Computed values

HfTe$_2$ (R$\bar{3}$m), nanosheet, number of layers: 1; HSE12; ionization potential: 5.00 eV